Simulation summary

RPBE on r2SCAN geometries gives vacancy-mediated migration of Y in Ni2Al3 (P-3m1) (on Al's site, paired with a vacancy of Al) (remark: the same calculation in r2SCAN missed its lab check) an activation energy of diffusion at a fixed vacancy concentration of 0.44 eV.
PBEsol on r2SCAN geometries gives vacancy-mediated migration of Fe in TaN (P-6m2) (on N's site, paired with a vacancy of N) (remark: the same calculation in r2SCAN missed its lab check; may not be converged with the cell's size; a lower path may be missing) an activation energy of diffusion at a fixed vacancy concentration of 1.41 eV.
RPBE on r2SCAN geometries gives vacancy-mediated migration of Ge in RuTi (Pm-3m) (on Ti's site, paired with a vacancy of Ti) (remark: the same calculation in r2SCAN missed its lab check; an upper bound) an activation energy of diffusion at a fixed vacancy concentration of 2.49 eV.
r²SCAN predicts that vacancy-mediated migration of Ir in NiAl (Pm-3m) (on Ni's site, paired with a vacancy of Ni) (remark: this method missed its lab check) has an activation energy of diffusion at a fixed vacancy concentration of 3.48 eV.
PBEsol on r2SCAN geometries predicts that vacancy-mediated migration of vanadium in Ta2N (P-31m) (on Ta's site, paired with a vacancy of Ta) (remark: the same calculation in r2SCAN missed its lab check) has an activation energy of diffusion at a fixed vacancy concentration of 3.39 eV.
r²SCAN predicts that vacancy-mediated migration of Al in HfC (Fm-3m) (on Hf's site, paired with a vacancy of Hf) (remark: this method missed its lab check; a lower path may be missing) has an activation energy of diffusion at a fixed vacancy concentration of 3.73 eV.
PBEsol on r2SCAN geometries gives vacancy-mediated migration of Au in V2AlC (P63/mmc) (on Al's site, paired with a vacancy of Al) (remark: the same calculation in r2SCAN missed its lab check) an activation energy of diffusion at a fixed vacancy concentration of 0.77 eV.
r²SCAN gives vacancy-mediated migration of Co in NiSi2 (Fm-3m) (on Ni's site, paired with a vacancy of Ni) (remark: this method missed its lab check; an upper bound) an activation energy of diffusion at a fixed vacancy concentration of 4.05 eV.